* HfZrO4 (space group Pc), C on O's site next to Ga on Hf's site, polar orthorhombic phase, Hf and Zr in alternate (001) planes, charge 0, spin 1/2, on the O site with 2 Hf and 1 Zr at a mean 2.11 Å, about C1 symmetry, nucleus: Hf with 7 O at 2.09 to 2.29 Å, 3.06 Å from the atom with the most spin: DD-PBE0 on HSE06 geometries (remark: this charge is never the stable one; the isotropic part lacks core polarization) ¹⁷⁷Hf isotropic hyperfine parameter a_iso 22.9 MHz, ¹⁷⁷Hf anisotropic hyperfine parameter b (A∥ = a + 2b) 1.23 MHz
* free-standing (001) slab of monoclinic (P21/c) ZrO2 with 6 cation layers, (2×1) slab cell, clean, 2 Sm-for-Zr substitution and 1 V_O per 54 Å² surface unit cell, dopants in the surface cation plane: one-shot HSE06 on r²SCAN+rVV10 orbitals and geometries (remark: not checked against measurements; the k-mesh can miss a band edge; 4f levels left out) ionisation energy at the face closer to the dopants 7.28 eV, IP (far surface) 8.66 eV, electron affinity (EA) at the face closest to the dopants 2.48 eV, χ (surface far from the dopants) 3.85 eV, computed bandgap energy (counting any surface states) 4.81 eV
* hydroxylated (-111) surface of monoclinic ZrO2 with 4.5 bridging OH groups per nm², surface O atom (bonded to H and Zr, and to Al of the adsorbate; 0.4 Å above the adsorbate-free surface's top heavy atom) beside intact adsorbed AlMe2(OiPr), 0.75 nm⁻² coverage: HSE06 ΔSCF on r²SCAN+rVV10 geometries (remark: its lab check passed, but had no case like this; a bond of the surface opens) binding energy E_b of the oxygen 1s level with respect to the vacuum level of the surface without adsorbates (calibrated to one measured line) 536.92 eV, O 1s relative binding energy (substrate line set to zero) 2.29 eV
* one HF molecule on free-standing graphene with a four-atom hole (one C and its three neighbours): RPBE-D3(0) on r²SCAN+rVV10 geometries (remark: r2SCAN+rVV10 missed its lab check on the few such cases measured; partly strain, at r2SCAN+rVV10's lattice constant) E_TS − E_sheet − E_gas for permeation 2.59 eV
* single Y atom on freestanding 1T-SnS2 monolayer with two S vacancies at nearest sites on opposite faces: RPBE on r²SCAN+rVV10 geometries (remark: the same calculation in r2SCAN+rVV10 missed its lab check; a lower state that displaces an atom of the sheet isn't counted) E_b at the lowest-energy site, relative to the free atom (positive = bound) 5.46 eV, ΔE_min (ref. adatom on pristine sheet) -0.23 eV
* orthorhombic HfO2 (space group Pca2_1), Mg–Mg defect pair (MgHf–MgHf), minimum-energy configuration at every charge state: HSE (remark: not checked against measurements) E_f(strained) − E_f(unstrained) for q = -2 at E_F = E_VBM, hydrostatic ΔV/V_0 = -1.5% 89 meV, E_f(strained) − E_f(unstrained) for q = -2 at E_F = E_VBM, hydrostatic ΔV/V_0 = +1.5% -98 meV, formation energy at -2% (001) biaxial strain relative to the unstrained crystal, charge state -2, Fermi level at the valence band maximum -138 meV, formation energy at +2% (001) biaxial strain relative to the unstrained crystal, charge state -2, Fermi level at the valence band maximum -40 meV, ΔE_f (q = -2, E_F = E_VBM) at -1% strain under uniaxial stress along [100] -80 meV, ΔE_f (q = -2, E_F = E_VBM) at +1% strain under uniaxial stress along [100] 65 meV
* clean (10-10) facet of GaN, ordered monolayer of the thiol C6H6S (R-SH → RS* + H*, R = phenyl, H* on a surface anion): r²SCAN+rVV10 on rev-vdW-DF2 geometries (remark: this kind of calculation missed its lab check) most stable coverage by energy per molecule (among 2.43, 3.04 and 4.06) 2.43 molecules/nm²
* [Ca(C3H3O4)(H2O)6]⁺ in aqueous solution, dodecahedral, singlet, ligand bound by 2 carboxyl O, protonated at carboxyl O; ligand, in any protonation state: malonate: ωB97M-V/SMD//B3LYP-D4 with no outer waters q_IAO(Ca) 1.75 e, malonate group charge from IAO analysis -0.93 e, average net charge per water ligand from IAO population analysis 0.03 e, q_IAO(most positive H) 0.428 e
* reaction Ni(CH3CH(CH2)NC(CH3)NCH(CH3)CH3)(iPr-amd)* → Ni(iPr-amd)* + CH3CH(CH2)NC(CH3)NCH(CH3)CH3* on Ni/Si-terminated NiSi(010) (axes b < a < c), iPr-amd: N,N'-diisopropylacetamidinate: optB88-vdW//rev-vdW-DF2 (remark: this method puts whole depositions too far uphill; the surface itself rearranges) ΔE_rxn (species adsorbed separately) -1.60 eV
* additional indium atom in the amorphous TaB2 matrix, atom relaxed after insertion at the largest voids, unweighted mean over sites: RPBE on r²SCAN geometries (remark: not checked against measurements; a learned potential made the glass) solution energy relative to bulk In 3.77 eV
* short-circuited IrO2(100)/Hf0.5Zr0.5O2(001)/IrO2(100) capacitor with O-terminated electrodes and monoclinic P21/c Hf0.5Zr0.5O2, 8 cation planes thick, ordered alloy, clamped to the polar phase's lattice, twofold axis a along the polar phase's long axis, rutile IrO2 strained to fit the film, abrupt single-domain model, at the wider of its two interfaces: r²SCAN+rVV10 (remark: not checked against measurements; the film reconstructed here) Zr(film)–O(electrode) contacts per unit interface area 5.0 per nm², shortest contact distance between film Zr and electrode O atoms 2.12 Å, mean interfacial bond length between film Zr and electrode O 2.41 Å, Hf(film)–Ir(electrode) contacts per unit interface area 7.6 per nm², shortest contact distance between film Hf and electrode Ir atoms 2.76 Å, mean interfacial bond length between film Hf and electrode Ir 3.34 Å
* decomposition of adsorbed CHCHCCHCHCO to adsorbed CHCHCCHCH and adsorbed CO on the Rh(100) surface: harmonic transition-state theory on rev-vdW-DF2 (remark: this method missed its lab check on barriers) log10 of the forward rate coefficient in s⁻¹ at 200 °C 8.2, log10 of the forward rate coefficient in s⁻¹ at 300 °C 9.2, log10 of the forward rate coefficient in s⁻¹ at 400 °C 10.0, common logarithm of the rate constant of the back reaction in s⁻¹ per site, at 300 °C and unit coverages 2.6
* Ru(tmm)(CO)3 adsorbed on Al-terminated RuAl(100) precovered with 5.0 C2H5 per nm², 1.61 nm² cell, tmm: trimethylenemethane: r²SCAN+rVV10//rev-vdW-DF2 (remark: the same calculation in rev-vdW-DF2 missed its lab check on clean surfaces; it binds differently on the clean surface) adsorption energy penalty vs. the clean surface (positive = weaker binding) 1.11 eV
* otherwise clean Ge(001)-2×1, reaction F* + H* → HF(g) (recombinative desorption) at facing atoms of two dimer rows (Ge-F and Ge-H), 2.56 nm² cell: transition-state theory on RPBE//r²SCAN+rVV10 (remark: r2SCAN+rVV10 missed its lab check on barriers) log10 of the rate constant in s⁻¹ at 300 °C 0.6, log10 of the rate constant in s⁻¹ at 400 °C 2.5, log10 of the rate constant in s⁻¹ at 500 °C 3.9
* F⁻-mediated splitting of GeH2(SiH3)-SiH3 (SiGe model cluster) at its Ge–Si bond under aqueous conditions, direct reaction in 1 M etchant without forming an adduct, 2 extra explicit solvent waters: LC-ωPBE-D3(BJ)/SMD//B3LYP-D4 (remark: this method missed its lab check; the change with temperature is unreliable; ωB97M-V's barriers for Ge and SiGe are far above those from measured etch rates) base-10 logarithm of the per-bond Eyring rate in s⁻¹ at 80 °C and an etchant concentration of 1 mol L⁻¹ -13.8
* trigonal Ni2Al3 (space group P-3m1), vacancy-mediated Hf diffusion, Hf_Ni + V_Ni start, lowest-energy pair with Hf on the Al site, rich limits from the elemental phases or spontaneous vacancy formation, competing phases ignored: PBEsol on r²SCAN geometries (remark: the same calculation in r2SCAN missed its lab check; may not be converged with the cell's size; an upper bound; diffusion in real samples may be far faster) E_a for diffusion, equilibrium c_v, Ni-rich 2.64 eV, E_a for diffusion, equilibrium c_v, Al-rich 1.09 eV